Calculated properties

BeTe (space group F-43m) | PBEsol | calculated E_gap: 1.84 eV; vs measured: band gap 2.8 eV (indirect)
ZrTiBSe (space group P-6m2) | PBEsol (remark: without LO-TO splitting) | ω_max(Γ): 562 cm-1
Sr2PdIn3 (space group Cm) | PET-OMat-S (machine-learned potential) (remark: without LO-TO splitting) | ω_max(Γ): 138 cm-1
BaAu2BAs (space group I4mm) | PBEsol | mean atomic volume: 22.9 A^3/atom
NbPd (space group Pmma) | PBEsol | νH: 0.352 | polycrystalline longitudinal sound velocity: 5.404 km/s | S-wave velocity of the polycrystalline material: 2.583 km/s | Debye temperature from elastic wave velocities: 344.6 K
TiMo2Ir (space group F-43m) | LDA | formation enthalpy: -0.32 eV per atom
chalcopyrite CdSiP2, at 2 GPa | HSE06 | calculated E_gap: 1.98 eV; vs measured: CdSiP2 (chalcopyrite, I-42d) at ambient pressure: band gap 2.2 eV (0 K)
Li3Bi (space group P63/mmc), on the lattice of Li3Sb | HSE06 | calculated direct band gap: 1.656 eV
ilmenite CdSnO3, -1.5% uniaxial strain along [11-20] | PBEsol (remark: without LO-TO splitting) | ω_max(Γ): 601 cm-1
SrAg2Cu (space group R3m) | vdW-DF-cx | average DOS within approximately ±0.2 eV of the Fermi level: 0.376 states/eV per atom | average electron speed at the Fermi level: 7.736 10⁵ m/s
KVOBr3Cl (space group P1) | r2SCAN (remark: doubtful) | hole effective mass (harmonic mean over directions): 2.169 m0
Ge2BiSbSe6 (space group R3) | r²SCAN+rVV10 | mean atomic volume: 27.3 A^3/atom